At the HSEsol level, In4Ga2P3As3 (space group P3m1) shows a calculated band gap of 0.7 eV.

According to HSE06, gamma-TiCu (space group P4/nmm) (biaxial ε∥ = +2.4%, (100) plane) has a calculated band gap of 0.0 eV.

According to HSE06, ordered Ba0.25Sr0.75Al2 (space group P3m1) (in the BaCa3Al8 lattice) has a calculated band gap of 0.0 eV.

According to HSE06, Zr3PtPd2Al3 (space group P-62m) has a calculated band gap of 0.0 eV.

According to HSE12s, NaFe2BiO6 (space group R3) has a calculated band gap of 0.2 eV.

According to optB88-vdW, Cd2HfSnO6 (space group R3) (biaxial ε∥ = +3%, (0001) plane) has a calculated band gap of 1.8 eV.

At the HSE06+D3(BJ) level, V2Se (space group P4/nmm) shows a calculated band gap of 0.0 eV.

According to r²SCAN, AlNb2Ru3 (space group P4/mmm) has a calculated band gap of 0.0 eV.

At the rev-vdW-DF2 level, ordered AlTe0.25Se0.25S0.5 (space group R3m) shows a calculated band gap of 0.5 eV.

In experiments on unstrained InSb (sphalerite, F-43m), the band gap is 0.17 eV (300 K, direct). At the HISS level, InSb (indium monoantimonide) (space group I4/m) (in the InBi lattice) shows a calculated band gap of 0.0 eV.

According to r²SCAN+D3(BJ), Cs2ScAlTe4 (space group C2) has a calculated band gap of 2.3 eV.

At the HSEsol level, Sn2TaSb3O12 (space group P1) shows a calculated band gap of 1.3 eV.

According to GGA-PBEsol, ordered Al1.5Ga0.5YN3 (space group P-6m2) has a calculated band gap of 0.9 eV.

At the GGA-PBEsol level, Cs2Li4AsSb (space group Pmm2) shows a calculated band gap of 0.7 eV.

According to GGA-PBEsol, TiTa2Si2C5 (space group P3m1) has a calculated band gap of 0.0 eV.

Measurements on unstrained TaNO (P21/c) find a band gap of 2.5 eV. According to HSE06, baddeleyite-type TaNO (biaxial ε∥ = +1.6%, (010) plane) has a calculated band gap of 3.1 eV.